First-principles data

Formula & Case & Method & Remark & Result \\
\hline
near-interfacial As DB backed by one Al and two Ga in the Al$_2$O$_3$/GaAs(001) heterostructure (As-terminated substrate) & 1.0 Å into the GaAs from interface 2, the lower As-terminated (001) face of GaAs against Al2O3, total charge -1, reaction: As-H + H in a bond of the channel → bare As + H2 & r²SCAN + transition-state theory with a kT/h prefactor & one path at one site in one model; a route with other bond changes is lower; the bonds that change differ from those named; not checked against measurements & common logarithm of the forward rate coefficient in s⁻¹, with zero-point correction, at 125 °C 1.4; common logarithm of the forward rate coefficient in s⁻¹, with zero-point correction, at 400 °C 6.3; log10 of the reverse-reaction rate per second with zero-point vibrational energy correction, 125 °C 0.2; log10 of the reverse-reaction rate per second with zero-point vibrational energy correction, 400 °C 5.6 \\
a regular Al-O bond near the interface of SiO2 on the polar faces of Al0.25Ga0.75N & 0.1 Å into the amorphous SiO2 from interface 1, the metal face, (0001), of Al0.25Ga0.75N against SiO2, total charge 0, reaction: Al-O + H2O → Al-OH + H-O & RPBE + transition-state theory with a kT/h prefactor & one path at one site in one model; may include a change elsewhere in the stack; not checked against measurements & common logarithm of the forward rate coefficient in s⁻¹, with zero-point correction, at 125 °C -15.6; common logarithm of the forward rate coefficient in s⁻¹, with zero-point correction, at 400 °C -3.7; log10 of the reverse-reaction rate per second with zero-point vibrational energy correction, 125 °C 11.0; log10 of the reverse-reaction rate per second with zero-point vibrational energy correction, 400 °C 12.0 \\
near-interfacial V_O in a stack of nitrided SiO$_2$ on the polar basal planes of 4H-SiC & 5.6 Å into the amorphous SiO2 from interface 1, the Si face, (0001), of 4H-SiC against nitrided SiO2, total charge 0, reaction: Si-Si + H2O → Si-OH + H-Si & RPBE + transition-state theory with a kT/h prefactor & one path at one site in one model; may include a change elsewhere in the stack; not checked against measurements & common logarithm of the forward rate coefficient in s⁻¹, with zero-point correction, at 125 °C 1.0; common logarithm of the forward rate coefficient in s⁻¹, with zero-point correction, at 400 °C 6.1; log10 of the reverse-reaction rate per second with zero-point vibrational energy correction, 125 °C -26.2; log10 of the reverse-reaction rate per second with zero-point vibrational energy correction, 400 °C -10.0 \\
an O vacancy near the interface of SiO2 on Si0.5Ge0.5(001) strained to Si & 0.9 Å into the Si0.5Ge0.5 from interface 1, total charge 0, reaction: Si-Si + HCl → Si-Cl + H-Si & r²SCAN + transition-state theory with a kT/h prefactor & one path at one site in one model; not checked against measurements & common logarithm of the forward rate coefficient in s⁻¹, with zero-point correction, at 125 °C 7.8; common logarithm of the forward rate coefficient in s⁻¹, with zero-point correction, at 400 °C 10.1; log10 of the reverse-reaction rate per second with zero-point vibrational energy correction, 125 °C -8.8; log10 of the reverse-reaction rate per second with zero-point vibrational energy correction, 400 °C 0.3 \\
O vacancy near the interface of SiO$_2$ on Si$_{0.75}$Ge$_{0.25}$(001) at the in-plane lattice constant of Si & 0.9 Å into the Si0.75Ge0.25 from interface 1, total charge 0, reaction: among the atoms of Si-Si + NH3, a step that breaks N-H and forms Si-H & HISS + transition-state theory with a kT/h prefactor & one path at one site in one model; a more direct path may be much lower; not checked against measurements & common logarithm of the forward rate coefficient in s⁻¹, with zero-point correction, at 125 °C 9.8; common logarithm of the forward rate coefficient in s⁻¹, with zero-point correction, at 400 °C 11.3; log10 of the reverse-reaction rate per second with zero-point vibrational energy correction, 125 °C 1.3; log10 of the reverse-reaction rate per second with zero-point vibrational energy correction, 400 °C 6.3 \\
Ge dangling bond, two Ge and one Si backbonds, near the SiO$_2$/Si$_{0.25}$Ge$_{0.75}$(001) interface with relaxed Si$_{0.25}$Ge$_{0.75}$ & 0.5 Å into the Si0.25Ge0.75 from interface 2, total charge 0, reaction: Ge• + H2O → Ge-OH + H & HISS + transition-state theory with a kT/h prefactor & one path at one site in one model; the released atom ends up bonded, not free; an end point may not be fully relaxed; more than one step, with one saddle converged; not checked against measurements & common logarithm of the forward rate coefficient in s⁻¹, with zero-point correction, at 125 °C -10.3; common logarithm of the forward rate coefficient in s⁻¹, with zero-point correction, at 400 °C -0.6 \\
a Si dangling bond (backed by two Si and one O) near the interface of HfO2 on Si(001) & 0.4 Å into the Si from interface 1, the upper (001) face of Si against HfO2, total charge -1, reaction: Si-H → H in one of that atom's back bonds & r²SCAN + transition-state theory with a kT/h prefactor & one path at one site in one model; a carrier stays in the bands, so the reacting atoms have another charge; the same calculation in HSE06 missed its lab check & common logarithm of the forward rate coefficient in s⁻¹, with zero-point correction, at 125 °C -9.7; common logarithm of the forward rate coefficient in s⁻¹, with zero-point correction, at 400 °C -0.2 \\
regular Si-O bond adjacent to the SiO$_2$/Si(001) interface & 0.5 Å into the Si from interface 1, total charge 0, reaction: Si-O + H2O → Si-OH + H-O & HISS + transition-state theory with a kT/h prefactor & one path at one site in one model; not checked against measurements & common logarithm of the forward rate coefficient in s⁻¹, with zero-point correction, at 125 °C -7.2; common logarithm of the forward rate coefficient in s⁻¹, with zero-point correction, at 400 °C 1.3; log10 of the reverse-reaction rate per second with zero-point vibrational energy correction, 125 °C 3.7; log10 of the reverse-reaction rate per second with zero-point vibrational energy correction, 400 °C 7.7 \\
As dangling bond backed by one As atom, one Ga atom and one In atom near the Al$_2$O$_3$ interface with the As-terminated (001) face of In$_{0.5}$Ga$_{0.5}$As & 1.4 Å into the In0.5Ga0.5As from interface 2, the lower As-terminated (001) face of In0.5Ga0.5As against Al2O3, total charge 0, reaction: among the atoms of As-H + HCl, a step that breaks As-H, As-H and Ga-As and forms As-As and H-H & r²SCAN+rVV10 + transition-state theory with a kT/h prefactor & one path at one site in one model; a more direct path may be much lower; not checked against measurements & common logarithm of the forward rate coefficient in s⁻¹, with zero-point correction, at 125 °C -7.8; common logarithm of the forward rate coefficient in s⁻¹, with zero-point correction, at 400 °C 0.9; log10 of the reverse-reaction rate per second with zero-point vibrational energy correction, 125 °C 4.0; log10 of the reverse-reaction rate per second with zero-point vibrational energy correction, 400 °C 7.9 \\
N DB with two Si back bonds near the Si$_4$O$_5$N$_2$/(001) Si interface & 3.7 Å into the amorphous Si4O5N2 from interface 2, total charge +1, reaction: N-H → bare N + H on a nearby anion & r²SCAN + transition-state theory with a kT/h prefactor & one path at one site in one model; a carrier stays in the bands, so the reacting atoms have another charge; not checked against measurements & common logarithm of the forward rate coefficient in s⁻¹, with zero-point correction, at 125 °C -23.4; common logarithm of the forward rate coefficient in s⁻¹, with zero-point correction, at 400 °C -8.3 \\
an O vacancy near the interface of orthorhombic HfO2(100) on amorphous Al2O3 & 0.0 Å into the amorphous Al2O3 from interface 1, total charge +1, reaction: H in the O vacancy → the vacancy + H on a nearby anion & HISS + transition-state theory with a kT/h prefactor & one path at one site in one model; not checked against measurements & common logarithm of the forward rate coefficient in s⁻¹, with zero-point correction, at 125 °C -24.2; common logarithm of the forward rate coefficient in s⁻¹, with zero-point correction, at 400 °C -8.8 \\
oxygen vacancy near the interface of a HfO$_2$/SiO$_2$ bilayer on (001)-oriented Si$_{0.5}$Ge$_{0.5}$ strained to the lattice parameter of Si & 0.7 Å into the amorphous SiO2 from interface 1, the upper (001) face of Si0.5Ge0.5 against SiO2, total charge 0, reaction: Si-Si + H2O → Si-OH + H-Si & r²SCAN + transition-state theory with a kT/h prefactor & one path at one site in one model; not checked against measurements & common logarithm of the forward rate coefficient in s⁻¹, with zero-point correction, at 125 °C 4.4; common logarithm of the forward rate coefficient in s⁻¹, with zero-point correction, at 400 °C 8.1; log10 of the reverse-reaction rate per second with zero-point vibrational energy correction, 125 °C -13.1; log10 of the reverse-reaction rate per second with zero-point vibrational energy correction, 400 °C -2.3 \\
•Ge≡Ge3 defect near the Al$_2$O$_3$/Ge(001) interface & 0.6 Å into the Ge from interface 2, the lower (001) face of Ge against Al2O3, total charge 0, reaction: Ge-H → bare Ge + H in a nearby bond & r²SCAN + transition-state theory with a kT/h prefactor & one path at one site in one model; not checked against measurements & common logarithm of the forward rate coefficient in s⁻¹, with zero-point correction, at 125 °C -10.7; common logarithm of the forward rate coefficient in s⁻¹, with zero-point correction, at 400 °C -0.8; log10 of the reverse-reaction rate per second with zero-point vibrational energy correction, 125 °C 4.5; log10 of the reverse-reaction rate per second with zero-point vibrational energy correction, 400 °C 8.2 \\
silicon dangling bond with one oxygen and two silicon neighbors close to the interface of a HfO$_2$/SiO$_2$ bilayer on Si(001) (model 2) & 0.5 Å into the Si from interface 4, the lower (001) face of Si against SiO2, total charge -1, reaction: Si-H → H in one of that atom's back bonds & r²SCAN + transition-state theory with a kT/h prefactor & one path at one site in one model; a carrier stays in the bands, so the reacting atoms have another charge; the same calculation in HSE06 missed its lab check & common logarithm of the forward rate coefficient in s⁻¹, with zero-point correction, at 125 °C -11.2; common logarithm of the forward rate coefficient in s⁻¹, with zero-point correction, at 400 °C -1.1 \\
HfO$_2$/GaN(0001) interface with a nearby oxygen vacancy & 2.5 Å into the amorphous HfO2 from interface 1, the Ga face, (0001), of GaN against HfO2, total charge +1, reaction: H in the O vacancy → the vacancy + H on a nearby anion & r²SCAN + transition-state theory with a kT/h prefactor & one path at one site in one model; not checked against measurements & common logarithm of the forward rate coefficient in s⁻¹, with zero-point correction, at 125 °C -16.0; common logarithm of the forward rate coefficient in s⁻¹, with zero-point correction, at 400 °C -4.0 \\
In dangling bond with two As and two O back-bonds close to the interface between Al$_2$O$_3$ and the In-terminated InAs(001) surface & 1.0 Å into the InAs from interface 1, the upper cation-terminated (001) face of InAs against Al2O3, total charge +1, reaction: In-H + H in a bond of the channel → bare In + H2 & HISS + transition-state theory with a kT/h prefactor & one path at one site in one model; the bonds that change differ from those named; not checked against measurements & common logarithm of the forward rate coefficient in s⁻¹, with zero-point correction, at 125 °C 3.7; common logarithm of the forward rate coefficient in s⁻¹, with zero-point correction, at 400 °C 7.7; log10 of the reverse-reaction rate per second with zero-point vibrational energy correction, 125 °C -7.3; log10 of the reverse-reaction rate per second with zero-point vibrational energy correction, 400 °C 1.2 \\
Si dangling bond back-bonded to two Si and one O near the Al$_2$O$_3$/Si(001) interface & 0.6 Å into the Si from interface 2, the lower (001) face of Si against Al2O3, total charge 0, reaction: Si-H + H′2 → Si-H′ + HH′ & RPBE + transition-state theory with a kT/h prefactor & one path at one site in one model; the same calculation in HSE06 missed its lab check & common logarithm of the forward rate coefficient in s⁻¹, with zero-point correction, at 125 °C -9.2; common logarithm of the forward rate coefficient in s⁻¹, with zero-point correction, at 400 °C 0.1; log10 of the reverse-reaction rate per second with zero-point vibrational energy correction, 125 °C -9.5; log10 of the reverse-reaction rate per second with zero-point vibrational energy correction, 400 °C -0.1 \\
intact Al–Sn bond near the interface of amorphous Al$_2$O$_3$ on a SnO(001) substrate & 0.7 Å into the SnO from interface 1, total charge 0, reaction: Al-Sn + NH3 → Al-NH2 + H-Sn & HSE06+D3(BJ) + transition-state theory with a kT/h prefactor & one path at one site in one model; may include a change elsewhere in the stack; not checked against measurements & common logarithm of the forward rate coefficient in s⁻¹, with zero-point correction, at 125 °C -19.3; common logarithm of the forward rate coefficient in s⁻¹, with zero-point correction, at 400 °C -5.9; log10 of the reverse-reaction rate per second with zero-point vibrational energy correction, 125 °C -6.8; log10 of the reverse-reaction rate per second with zero-point vibrational energy correction, 400 °C 1.5 \\
normal Al-O bond near the interface of a-Al$_2$O$_3$ on a WSe$_2$ monolayer & 1.8 Å into the amorphous Al2O3 from interface 1, total charge 0, reaction: among the atoms of Al-O + H2, a step that breaks Al-O and H-H and forms Al-H, Al-O and O-H & RPBE + transition-state theory with a kT/h prefactor & one path at one site in one model; a more direct path may be much lower; not checked against measurements & common logarithm of the forward rate coefficient in s⁻¹, with zero-point correction, at 125 °C -2.9; common logarithm of the forward rate coefficient in s⁻¹, with zero-point correction, at 400 °C 3.8; log10 of the reverse-reaction rate per second with zero-point vibrational energy correction, 125 °C 2.9; log10 of the reverse-reaction rate per second with zero-point vibrational energy correction, 400 °C 7.2 \\
intact Si–O bond near the amorphous Al$_2$O$_3$/amorphous SiO$_2$ interface & 0.4 Å into the amorphous Al2O3 from interface 1, total charge 0, reaction: among the atoms of Si-O + a free H atom, a step that breaks Al-O, Al-O and Al-O and forms Al-O and O-H & r²SCAN + transition-state theory with a kT/h prefactor & one path at one site in one model; a more direct path may be much lower; not checked against measurements & common logarithm of the forward rate coefficient in s⁻¹, with zero-point correction, at 125 °C -9.1; common logarithm of the forward rate coefficient in s⁻¹, with zero-point correction, at 400 °C 0.1; log10 of the reverse-reaction rate per second with zero-point vibrational energy correction, 125 °C 9.5; log10 of the reverse-reaction rate per second with zero-point vibrational energy correction, 400 °C 11.1 \\
O vacancy near the interface of amorphous Al$_2$O$_3$ on one-layer MoS$_2$ & 1.5 Å into the amorphous Al2O3 from interface 1, total charge +2, reaction: H in the O vacancy + H on a nearby anion → the vacancy + H2 & HISS + transition-state theory with a kT/h prefactor & one path at one site in one model; may include a change elsewhere in the stack; not checked against measurements & common logarithm of the forward rate coefficient in s⁻¹, with zero-point correction, at 125 °C -6.1; common logarithm of the forward rate coefficient in s⁻¹, with zero-point correction, at 400 °C 1.9 \\
•Ge≡Ge3 defect near the GeO$_2$/Ge(001) interface & 1.5 Å into the Ge from interface 2, total charge 0, reaction: Ge-H + HF → Ge-F + H2 & r²SCAN + transition-state theory with a kT/h prefactor & one path at one site in one model; the reactants have a lower arrangement; not checked against measurements & common logarithm of the forward rate coefficient in s⁻¹, with zero-point correction, at 125 °C -7.1; common logarithm of the forward rate coefficient in s⁻¹, with zero-point correction, at 400 °C 1.3 \\